First-principles data

r²SCAN+U predicts that ScGeMoO6 [P42nm] has a Ge NQCC (absolute value) of 14.9 MHz, a highest-frequency Ge NQR line of 2.28 MHz, an electric field gradient Vzz at Mo of 9.01 ×10²¹ V/m², a ηQ(Mo) of 0.70, a Mo NQCC (absolute value) of 4.80 MHz and a highest-frequency Mo NQR line of 1.33 MHz.
r²SCAN predicts that Hf2MgZr2 [Cmcm, orthorhombic] has a Hf NQCC (absolute value) of 768 MHz, a highest-frequency Hf NQR line of 156 MHz, an electric field gradient Vzz at Zr of -2.51 ×10²¹ V/m², a ηQ(Zr) of 0.48, a Zr NQCC (absolute value) of 10.7 MHz and a highest-frequency Zr NQR line of 3.07 MHz.
r²SCAN+rVV10 predicts that PbGa2Br2Cl2 [C2/m] has a Cl NQCC (absolute value) of 10.6 MHz and a highest-frequency Cl NQR line of 5.35 MHz.
r²SCAN+U gives Cs2F12Ni3V [R-3m, rhombohedral] a Ni NQCC (absolute value) of 30.7 MHz, a highest-frequency Ni NQR line of 15.4 MHz, an electric field gradient Vzz at V of 10.5 ×10²¹ V/m², a ηQ(V) of 0.51, a V NQCC (absolute value) of 13.2 MHz and a highest-frequency V NQR line of 2.75 MHz.